compound & space group & system & method & remark & result \\
\hline
Ti3MoSi4 & Cmc21 & - & HSEsol & - & DOS near EF (about ±0.4 eV) 0.440 states/eV per atom \\
Mg14CrGa & P-6m2 & neutral Mg vacancy (next to 2 Ga and 10 Mg), 32-atom cell & v2-sregTM & doubtful & M_tot per cell 7.791 μB \\
KVS2O8 & C2/m & - & PBEsol+DMFT & - & long-time d-shell moment in the paramagnet (maximum over sites) 1.970 μB; largest instantaneous d-electron local moment 2.150 μB \\
RuCuAl2 & Fm-3m & (110) surface, 10.5 Å film & DFT-PBEsol & - & surface energy σ 1.6 J m⁻² \\